Computed values

Task: estimate the LAK on r²SCAN geometries result for an O atom (bonded to 3 In and 1 Zn; 2.59 Å from the defect) at an O vacancy (charge +2; the missing O was bonded to 1 In and 2 Ga; nearest metals Ga at 1.6 Å, Ga at 2.1 Å, In at 2.3 Å, In at 3.3 Å and Zn at 3.6 Å) in amorphous phase of InGaZnO4 (270 K/ps quench) (remark: such values missed their lab check; a learned potential made the glass; includes a lasting rearrangement of the glass).
Answer: ¹⁷O C_Q -2.36 MHz

Task: estimate the HSE06 on r²SCAN geometries result for an O atom (bonded to 2 Ga and 1 Zn; 2.62 Å from the defect) at an O vacancy (charge 0; the missing O was bonded to 2 In and 1 Ga; nearest metals Ga at 1.4 Å, In at 1.8 Å, In at 2.3 Å, Zn at 2.7 Å and Zn at 3.4 Å) in a-InGaZnO (In:Ga:Zn = 4:2:3) (remark: such values missed their lab check; a learned potential made the glass).
Answer: ¹⁷O C_Q 3.27 MHz

Q: What does HSE06 on r²SCAN geometries give for an O atom (bonded to 2 In, 1 Ga and 1 Zn; 2.70 Å from the defect) at an O vacancy (charge 0; the missing O was bonded to 2 In and 1 Ga; nearest metals In at 2.0 Å, In at 2.4 Å, Ga at 2.6 Å, Zn at 3.1 Å and In at 3.8 Å) in amorphous In-Ga-Zn oxide (In:Ga:Zn = 1:1:2) (remark: such values missed their lab check; a learned potential made the glass)?
A: The ¹⁷O C_Q is 2.43 MHz.

Q: What does LAK on r²SCAN geometries give for an O atom (bonded to 3 In and 1 Ga at 1.87 to 2.40 Å) in amorphous In-Ga-Zn oxide (In:Ga:Zn = 3:2:1) (defect-free, quenched sample 1) (remark: such values missed their lab check; a learned potential made the glass)?
A: The ¹⁷O C_Q is -2.31 MHz.

Q: What does r²SCAN give for an O atom (bonded to 1 In and 2 Ga; 3.50 Å from the defect) at an O vacancy holding one H (charge -1; as H on metal; the missing O was bonded to 2 In and 1 Ga; nearest metals Ga at 1.8 Å, In at 2.2 Å, In at 2.2 Å, Ga at 3.4 Å and In at 3.5 Å) in a-InGaZnO (In:Ga:Zn = 2:3:1) (remark: such values missed their lab check; a learned potential made the glass; it may ionize in a larger cell; metals trap two of the electrons, and in HSE06 such forms are almost never as stable as charge +1; includes a lasting rearrangement of the glass)?
A: The ¹⁷O C_Q is 5.74 MHz and the EFG tensor asymmetry is 0.23.

Q: What does HSE06 on r²SCAN geometries give for an O atom (bonded to 2 In and 1 Zn; 3.97 Å from the defect) at an O vacancy holding one H (charge +1; as H on metal; the missing O was bonded to 1 In and 3 Zn; nearest metals Zn at 1.7 Å, In at 2.2 Å, Zn at 2.4 Å, Zn at 2.5 Å and In at 3.3 Å) in amorphous In-Zn-O with In:Zn = 1:1 (remark: such values missed their lab check; a learned potential made the glass; the sign means little, as η is near 1)?
A: The ¹⁷O C_Q is 3.91 MHz.

Q: What does HSE06 on r²SCAN geometries give for an O atom (bonded to 3 Ga at 1.81 to 2.09 Å) in a-InGaZnO (In:Ga:Zn = 1:2:1) (no defects, quench #2) (remark: such values missed their lab check; a learned potential made the glass; the sign means little, as η is near 1)?
A: The ¹⁷O C_Q is 4.92 MHz.